Relaxed structures from a DFT study of Mo substituting for Sc at the Σ11 (113)[1-10] symmetric tilt grain boundary in L12 Al3Sc

They can include metastable forms and reference structures, such as a clean host or a free molecule. Learned potentials proposed many of the starting structures, and made any amorphous part.

A slab (Al132MoSc43), relaxed in r2SCAN with the first 24 atoms held:
176
Lattice="11.5587 0 0 -2.8897 9.5839 0 0 0 39.16" pbc="T T F"
Sc -1.445 7.403 18.724
Sc 4.334 7.403 18.724
Al -0.007 2.579 18.839
Al 2.896 2.579 18.839
Al 5.773 2.579 18.839
Al 8.675 2.579 18.839
Al 1.444 7.412 18.81
Al 7.224 7.412 18.81
Al 4.334 4.71 20.189
Al 10.114 4.71 20.189
Sc 1.444 4.84 20.193
Sc 7.224 4.84 20.193
Al 0.034 9.574 20.193
Al 2.855 9.574 20.193
Al 5.814 9.574 20.193
Al 8.635 9.574 20.193
Al -0.008 2.581 21.546
Al 2.897 2.581 21.546
Al 5.772 2.581 21.546
Al 8.677 2.581 21.546
Al 1.444 7.412 21.581
Al 7.224 7.412 21.581
Sc -1.445 7.401 21.663
Sc 4.334 7.401 21.663
Sc 1.429 4.717 6.508
Sc 7.249 4.713 6.501
Al -1.436 5.031 6.539
Al 11.521 0.025 6.585
Al 3.022 0.12 6.641
Al 5.628 0.09 6.643
Al 4.336 4.772 6.582
Al 5.842 9.563 6.584
Sc 10.11 2.278 7.646
Al 5.782 6.944 7.593
Al 0.074 7.038 7.568
Al 2.868 6.96 7.586
Al 8.627 7.017 7.59
Al 1.511 2.143 7.662
Al 7.154 2.132 7.651
Mo 4.335 2.15 8.007
Al 2.916 4.322 8.942
Al 5.761 4.315 8.937
Al 0.005 4.369 8.941
Al 8.66 4.362 8.942
Sc -1.435 9.127 8.99
Sc 4.327 9.101 8.965
Al 1.444 9.151 9.02
Al 7.225 9.161 8.983
Al 8.654 1.755 10.145
Al -1.445 6.515 10.12
Al 4.337 6.495 10.102
Al 2.887 1.749 10.199
Al 5.788 1.744 10.194
Al 0.007 1.761 10.151
Sc 1.453 6.514 10.191
Sc 7.217 6.508 10.194
Al 1.444 3.922 11.428
Sc 4.337 3.923 11.437
Al 7.226 3.919 11.427
Sc 10.112 3.928 11.415
Al -0.003 8.695 11.438
Al 2.893 8.692 11.432
Al 5.777 8.7 11.414
Al 8.673 8.702 11.42
Sc 1.444 1.313 12.642
Sc 7.223 1.309 12.641
Al 10.113 1.31 12.641
Al 4.335 1.298 12.661
Al -0.004 6.095 12.658
Al 2.893 6.092 12.663
Al 5.775 6.096 12.659
Al 8.675 6.101 12.654
Al -0.004 3.487 13.892
Al 2.891 3.49 13.899
Al 5.778 3.49 13.897
Al 8.672 3.487 13.89
Al -1.447 8.279 13.892
Sc 1.445 8.277 13.891
Al 4.336 8.278 13.892
Sc 7.223 8.283 13.877
Al 0.002 0.878 15.119
Al 2.884 0.876 15.122
Al 5.784 0.876 15.122
Al 8.665 0.877 15.119
Al 1.444 5.665 15.138
Al 7.225 5.668 15.137
Sc -1.445 5.66 15.154
Sc 4.335 5.662 15.16
Al 0 7.846 16.343
Al 2.888 7.847 16.343
Al 5.783 7.848 16.341
Al 8.665 7.848 16.341
Sc 1.444 3.049 16.356
Al 10.113 3.05 16.383
Al 4.335 3.051 16.387
Sc 7.224 3.05 16.356
Sc 4.334 0.416 17.575
Sc 10.113 0.417 17.577
Al 1.444 0.469 17.635
Al 7.225 0.469 17.634
Al 0.009 5.195 17.638
Al 2.88 5.196 17.64
Al 5.789 5.196 17.639
Al 8.659 5.195 17.639
Al 0.009 5.197 22.746
Al 2.88 5.197 22.745
Al 5.788 5.196 22.746
Al 8.659 5.197 22.745
Sc 4.334 0.419 22.806
Sc 10.114 0.419 22.806
Al 1.444 0.47 22.753
Al 7.224 0.47 22.754
Sc 1.444 3.051 24.02
Al 4.335 3.052 24.006
Sc 7.224 3.051 24.02
Al 10.114 3.052 24.006
Al 2.887 7.853 24.05
Al 8.667 7.853 24.05
Al 0.001 7.854 24.05
Al 5.78 7.854 24.05
Sc -1.445 5.667 25.232
Al 1.444 5.673 25.228
Sc 4.334 5.667 25.232
Al 7.223 5.673 25.229
Al 0.003 0.879 25.263
Al 2.886 0.879 25.263
Al 5.782 0.879 25.263
Al 8.665 0.879 25.263
Al 0.004 3.492 26.49
Al 2.884 3.492 26.49
Al 5.784 3.492 26.49
Al 8.664 3.492 26.49
Al -1.445 8.277 26.523
Sc 1.444 8.29 26.511
Al 4.334 8.278 26.523
Sc 7.223 8.29 26.511
Sc 1.444 1.317 27.739
Al 4.333 1.318 27.719
Sc 7.223 1.317 27.739
Al 10.113 1.318 27.719
Al 0.007 6.088 27.718
Al 2.882 6.088 27.717
Al 5.786 6.088 27.718
Al 8.662 6.088 27.718
Sc 4.333 3.907 28.937
Sc 10.112 3.907 28.937
Al 1.444 3.901 29.03
Al 7.223 3.901 29.03
Al 0.011 8.729 29.002
Al 2.876 8.729 29.004
Al 5.791 8.729 29.003
Al 8.655 8.729 29.004
Al -0.001 1.752 30.218
Al 2.888 1.751 30.219
Al 5.778 1.752 30.218
Al 8.667 1.751 30.219
Al -1.446 6.539 30.157
Sc 1.444 6.508 30.168
Al 4.333 6.539 30.157
Sc 7.223 6.508 30.168
Al -0.026 4.378 31.531
Al 2.913 4.378 31.531
Al 5.753 4.378 31.532
Al 8.692 4.378 31.531
Sc -1.446 9.214 31.492
Sc 4.333 9.214 31.492
Al 1.444 9.072 31.6
Al 7.223 9.072 31.601
Al 1.444 2.368 32.603
Al 7.223 2.368 32.603
Al -0.084 6.942 32.563
Al 2.971 6.941 32.561
Al 5.694 6.942 32.563
Al 8.752 6.941 32.561
Sc 4.333 2.115 32.659
Sc 10.112 2.115 32.659

A slab (Al132MoSc43), relaxed in r2SCAN with the first 24 atoms held:
176
Lattice="11.5587 0 0 -2.8897 9.5839 0 0 0 39.16" pbc="T T F"
Sc -1.445 7.403 18.724
Sc 4.334 7.403 18.724
Al -0.007 2.579 18.839
Al 2.896 2.579 18.839
Al 5.773 2.579 18.839
Al 8.675 2.579 18.839
Al 1.444 7.412 18.81
Al 7.224 7.412 18.81
Al 4.334 4.71 20.189
Al 10.114 4.71 20.189
Sc 1.444 4.84 20.193
Sc 7.224 4.84 20.193
Al 0.034 9.574 20.193
Al 2.855 9.574 20.193
Al 5.814 9.574 20.193
Al 8.635 9.574 20.193
Al -0.008 2.581 21.546
Al 2.897 2.581 21.546
Al 5.772 2.581 21.546
Al 8.677 2.581 21.546
Al 1.444 7.412 21.581
Al 7.224 7.412 21.581
Sc -1.445 7.401 21.663
Sc 4.334 7.401 21.663
Sc 1.447 4.73 6.499
Sc 7.226 4.73 6.499
Al -1.442 4.985 6.552
Al 4.337 4.985 6.552
Al 0.083 9.557 6.592
Al 2.81 9.558 6.591
Al 5.862 9.557 6.592
Al 8.589 9.558 6.591
Al 1.446 2.106 7.56
Al 7.226 2.106 7.56
Al 0.027 6.993 7.625
Al 2.866 6.993 7.624
Al 5.806 6.993 7.625
Al 8.646 6.993 7.624
Sc 4.336 2.246 7.66
Sc 10.116 2.246 7.66
Al 0.001 4.365 8.937
Al 2.892 4.366 8.939
Al 5.78 4.365 8.937
Al 8.671 4.366 8.939
Sc -1.443 9.123 8.989
Sc 4.336 9.123 8.989
Al 1.446 9.156 8.993
Al 7.226 9.156 8.993
Al -1.443 6.514 10.124
Al 4.336 6.514 10.124
Al 0.014 1.76 10.152
Al 2.879 1.76 10.151
Al 5.793 1.76 10.152
Al 8.658 1.76 10.15
Sc 1.446 6.521 10.218
Sc 7.226 6.521 10.218
Al 1.446 3.929 11.434
Sc 4.336 3.929 11.421
Al 7.226 3.929 11.434
Sc 10.115 3.929 11.421
Al -0.004 8.706 11.43
Al 2.897 8.707 11.43
Al 5.775 8.707 11.43
Al 8.677 8.706 11.43
Sc 1.446 1.319 12.645
Al 4.336 1.314 12.641
Sc 7.225 1.319 12.645
Al 10.115 1.314 12.641
Al -0.005 6.1 12.667
Al 2.897 6.1 12.667
Al 5.775 6.1 12.667
Al 8.676 6.1 12.667
Al -0.003 3.492 13.895
Al 2.894 3.492 13.895
Al 5.776 3.492 13.895
Al 8.674 3.492 13.895
Al -1.444 8.284 13.897
Sc 1.446 8.288 13.886
Al 4.335 8.284 13.897
Sc 7.225 8.289 13.886
Al 0.002 0.884 15.12
Al 2.888 0.884 15.12
Al 5.782 0.884 15.12
Al 8.667 0.884 15.12
Al 1.446 5.67 15.141
Al 7.225 5.67 15.142
Sc -1.444 5.664 15.164
Sc 4.335 5.664 15.164
Al 0.003 7.851 16.343
Al 2.887 7.851 16.343
Al 5.782 7.851 16.343
Al 8.666 7.851 16.343
Sc 1.445 3.053 16.359
Al 4.335 3.052 16.385
Sc 7.225 3.053 16.359
Al 10.114 3.052 16.385
Sc 4.334 0.419 17.576
Sc 10.114 0.419 17.576
Al 1.445 0.471 17.634
Al 7.224 0.471 17.634
Al 0.01 5.197 17.641
Al 2.88 5.197 17.641
Al 5.789 5.197 17.64
Al 8.659 5.197 17.642
Al 0.009 5.197 22.748
Al 2.879 5.197 22.745
Al 5.789 5.197 22.745
Al 8.659 5.197 22.747
Sc 4.334 0.419 22.808
Sc 10.114 0.419 22.805
Al 1.444 0.469 22.752
Al 7.224 0.47 22.751
Sc 1.443 3.051 24.024
Al 4.335 3.056 24.003
Sc 7.227 3.051 24.021
Al 10.114 3.054 24.007
Al 0 7.85 24.049
Al 2.888 7.851 24.047
Al 5.782 7.852 24.048
Al 8.667 7.85 24.05
Sc -1.443 5.666 25.242
Al 1.445 5.67 25.233
Sc 4.332 5.669 25.234
Al 7.224 5.671 25.231
Al 0.002 0.875 25.265
Al 2.886 0.876 25.26
Al 5.785 0.876 25.257
Al 8.666 0.876 25.262
Al 0.002 3.493 26.5
Al 2.884 3.496 26.481
Al 5.784 3.494 26.477
Al 8.668 3.49 26.496
Al -1.445 8.273 26.526
Sc 1.444 8.276 26.5
Al 4.335 8.278 26.519
Sc 7.225 8.283 26.51
Sc 1.448 1.318 27.739
Al 4.333 1.312 27.68
Sc 7.222 1.313 27.737
Al 10.115 1.313 27.729
Al 0.009 6.087 27.743
Al 2.882 6.092 27.73
Al 5.784 6.091 27.719
Al 8.664 6.085 27.73
Sc 4.334 3.909 28.927
Al 1.436 3.918 29.025
Al 7.232 3.905 29.01
Sc 10.114 3.899 28.963
Al 0.007 8.711 28.994
Al 2.877 8.716 28.986
Al 5.796 8.721 28.992
Al 8.659 8.717 29.001
Al 2.892 1.735 30.146
Al 5.774 1.739 30.142
Al 0.01 1.747 30.223
Al 8.664 1.751 30.221
Al -1.449 6.53 30.18
Sc 1.452 6.529 30.225
Al 4.338 6.547 30.164
Sc 7.216 6.489 30.184
Al 2.942 4.39 31.536
Al 5.722 4.385 31.531
Sc -1.445 9.212 31.478
Sc 4.335 9.225 31.464
Al 0.004 4.374 31.571
Al 8.668 4.363 31.56
Al 7.225 9.085 31.566
Al 1.445 9.191 31.698
Mo 4.334 2.224 32.157
Al 1.587 2.32 32.607
Al 7.079 2.323 32.608
Al -0.108 6.962 32.576
Al 3.004 6.99 32.566
Al 5.706 6.983 32.569
Al 8.734 6.952 32.576
Sc 10.117 2.114 32.65
